Computed values

Calculations on Lu2O2S (Pnma) with DFT (r2SCAN) yield a mass density of 8.95 g/cc, a formation energy ΔEcp relative to the most competing phases of 105 meV atom⁻¹ and a cohesive energy Ec of 6.81 eV per atom. Experimentally, Lu2O2S (P-3m1) has a density of 8.9 g/cm³.

Calculations on Ni4Co3MnO8 (R-3m) with DFT (r2SCAN) yield a mass density of 6.58 g/cc, a formation energy ΔEcp relative to the most competing phases of 73 meV atom⁻¹ and a cohesive energy Ec of 4.89 eV per atom.

Calculations on LaCuCdAs2 (P3m1) with r²SCAN+rVV10 yield a mass density of 6.76 g/cc and a cohesive energy Ec of 3.96 eV per atom.

Calculations on EuBe2Si2O7 (C2) with DFT (r2SCAN) yield a mass density of 4.38 g/cc, a formation energy ΔEcp relative to the most competing phases of 7 meV atom⁻¹ and a cohesive energy Ec of 6.34 eV per atom.

With DFT-PBEsol, we obtain for Pb2Th5O12 (I4/mmm) a mass density of 9.93 g/cc.

Calculations on YB2C (R-3m) with DFT (r2SCAN) yield a mass density of 4.49 g/cc, a formation energy ΔEcp relative to the most competing phases of 45 meV atom⁻¹, a cohesive energy Ec of 6.60 eV per atom and an electronic DOS g(EF) of 0.22 per eV per atom.

Calculations on BaSi(BO3)2 (C2/c) with DFT (r2SCAN) yield a mass density of 3.46 g/cc and a cohesive energy Ec of 6.50 eV per atom.

With DFT-PBE, we obtain for K2GeF6 (P-3m1) a mass density of 3.18 g/cc, a formation energy ΔEcp relative to the most competing phases of -81 meV atom⁻¹ and a cohesive energy Ec of 4.12 eV per atom. Experiment gives it a density of 3.32 g/cm³.

Calculations on FeOsO4 (P2_1/c) with r²SCAN+U yield a mass density of 8.04 g/cc.

Calculations on double perovskite Ba2YMoO6 with DFT (r2SCAN) yield a mass density of 6.23 g/cc, a formation energy ΔEcp relative to the most competing phases of -19 meV atom⁻¹, a cohesive energy Ec of 6.16 eV per atom and an electronic DOS g(EF) of 0.29 per eV per atom.

Calculations on TaS4 (P2/m) with r²SCAN+rVV10 yield a mass density of 4.60 g/cc and a cohesive energy Ec of 4.80 eV per atom.

Calculations on AgFeS2 (P-4m2) with DFT (r2SCAN) yield a mass density of 4.55 g/cc and a cohesive energy Ec of 3.78 eV per atom. In experiments on AgFeS2 (chalcopyrite, I-42d), the density is 4.53 g/cm³.

Calculations on CsCl-type YIn with DFT-PBE yield a mass density of 6.33 g/cc, a formation energy ΔEcp relative to the most competing phases of -20 meV atom⁻¹, a cohesive energy Ec of 3.76 eV per atom and an electronic DOS g(EF) of 0.54 per eV per atom.

With r²SCAN+rVV10, we obtain for GaSi2Se (P-3m1) a mass density of 3.80 g/cc, a formation energy ΔEcp relative to the most competing phases of 4 meV atom⁻¹ and a cohesive energy Ec of 4.18 eV per atom.

With r²SCAN+U, we obtain for NiCoO2 (P4/mmm) a mass density of 6.60 g/cc and a formation energy ΔEcp relative to the most competing phases of 9 meV atom⁻¹.

Calculations on LaFe2Sb2 (I4/mmm) with DFT (r2SCAN) yield a mass density of 7.19 g/cc, a formation energy ΔEcp relative to the most competing phases of 231 meV atom⁻¹, a cohesive energy Ec of 4.06 eV per atom and an electronic DOS g(EF) of 0.37 per eV per atom.

With DFT (r2SCAN), we obtain for D019 Mn3Ga (P63/mmc) a mass density of 6.70 g/cc, a formation energy ΔEcp relative to the most competing phases of -35 meV atom⁻¹, a cohesive energy Ec of 3.28 eV per atom and an electronic DOS g(EF) of 0.59 per eV per atom. Measurements on Mn3Ga (tetragonal, I4/mmm) find a density of 7184 kg/m³, or 7.184 g/cm³ (300 K, from X-ray cell).

Calculations on Cs2NaBiCl6 (Fm-3m) with DFT (r2SCAN) yield a mass density of 3.67 g/cc and a cohesive energy Ec of 3.13 eV per atom.

Calculations on Mg3AlN3 (R3m) with DFT (r2SCAN) yield a mass density of 2.85 g/cc, a formation energy ΔEcp relative to the most competing phases of 71 meV atom⁻¹ and a cohesive energy Ec of 4.35 eV per atom. Measurements on Mg3AlN3 (hexagonal) find a density of 2.8 g/cm³.

Calculations on Co2SeCl2 (I-4m2) with DFT (r2SCAN) yield a mass density of 3.78 g/cc, a formation energy ΔEcp relative to the most competing phases of 41 meV atom⁻¹ and a cohesive energy Ec of 3.61 eV per atom.

With r²SCAN+rVV10, we obtain for InSiI5 (C2/c) a mass density of 4.07 g/cc, a formation energy ΔEcp relative to the most competing phases of 63 meV atom⁻¹ and a cohesive energy Ec of 2.54 eV per atom.

With DFT (r2SCAN), we obtain for LiAlO2 (P2/m) a mass density of 3.52 g/cc, a formation energy ΔEcp relative to the most competing phases of 49 meV atom⁻¹ and a cohesive energy Ec of 5.63 eV per atom. Experiment gives LiAlO2 (phase not stated) a density of 2.554 g/cm³.

With r²SCAN+rVV10, we obtain for Cs2TiBr6 (Fm-3m) a mass density of 4.40 g/cc, a formation energy ΔEcp relative to the most competing phases of -82 meV atom⁻¹ and a cohesive energy Ec of 3.46 eV per atom.

Calculations on NaAgTe (F-43m) with r²SCAN+rVV10 yield a mass density of 5.37 g/cc, a formation energy ΔEcp relative to the most competing phases of 88 meV atom⁻¹ and a cohesive energy Ec of 2.82 eV per atom.